## Np$_{3}$Te$_{4}$ (I$\bar{4}$3d, #220)
r2SCAN+rVV10 results
spontaneous magnetization: 0.72 T
spin polarization at the Fermi level: 99 %

## Li2AgSiF8 (Cmmm)
r²SCAN results
net spin moment: 0.00 Bohr magnetons per atom